DFT results

## TaN (P-6m2), Sb migration by the vacancy mechanism, on N's site, paired with a vacancy of N
optB86b-vdW on r2SCAN geometries results
remark: not checked against measurements; a structure wasn't relaxed in its final electronic state; activation energies built on it missed their lab check
migration energy in the (001) plane: 4.39 eV
upper bound on the barrier to 3D long-range migration, E_m: 6.36 eV
E_saddle,max (solute hops) − E_min (solute–vacancy pair): 4.39 eV

## diffusion of the pair of substitutional S and a vacancy on Si sites along the coincidence interface of tetragonal WSi2(110) with Ta-terminated WC-type TaN(0001), 4:9 supercell match, relative rotation 0.2°, with the strain (3.1% and 2.3%) applied to TaN
RPBE results
remark: the same calculation in r2SCAN missed its lab check; an idealized interface
[1̄11] migration barrier: 2.46 eV
E_m in the plane, perpendicular to [1̄11]: 2.46 eV
minimum migration barrier over directions, relative to the bulk value: 1.30 eV
migration barrier in the easiest direction minus the bulk's, plus the segregation energy: -0.63 eV